Simulation summary

Q: What does DFT (r2SCAN) give for HfTiFe3Sb2 (P1)?
A: The theoretical band gap is 0.9 eV.

Task: estimate the SCAN result for TiRuSi (P-62m) (remark: doubtful: it includes the strain energy of another functional's geometry).
Answer: formation energy -0.9 eV/atom

Q: What does DFT (r2SCAN) give for epsilon-iron monosilicide (P213) (under 4 GPa)?
A: The lowest optical phonon at the zone centre (negative if imaginary) is 236.2 cm⁻¹.

Q: What does DFT (r2SCAN) give for ordered In0.75Ga0.25P0.75Sb0.25 (Amm2)?
A: The longitudinal speed of sound in a polycrystal is 4.706 km/s, the transverse speed of sound in a polycrystal is 2.628 km/s and the elastic Debye temperature is 292.3 K.

Task: estimate the MACE-MPA-0 (machine-learned potential) result for Co4InSn2Sb (I4/mmm).
Answer: formation energy 0.4 eV/atom

Task: estimate the MACE-MPA-0 (machine-learned potential) result for Zr2In (Cmcm).
Answer: bulk modulus 93 GPa

Task: estimate the DFT-PBEsol result for CoAlSn (Pnma).
Answer: density of states within about 0.4 eV of the Fermi level 0.570 states/eV per atom

Task: estimate the DFT (r2SCAN) result for Co3PtNi2 (P2/m).
Answer: volume 12 Å³/atom